Calculated properties

- In2Al3N5 (R3m, No. 160): PET-OMat-S (machine-learned potential) mean lattice thermal conductivity at 300 K 66.56 W/(m K), lattice thermal conductivity across the c axis at 300 K 80.44 W/(m K), lattice thermal conductivity along the c axis at 300 K 38.81 W/(m K), mean lattice thermal conductivity at 300 K with a single isotope of each element 67.07 W/(m K)
- Ga3AlSb4 (P-43m, No. 215): PET-OMAD-S (machine-learned potential) mean lattice thermal conductivity at 300 K 29.30 W/(m K), mean lattice thermal conductivity at 300 K with a single isotope of each element 29.98 W/(m K)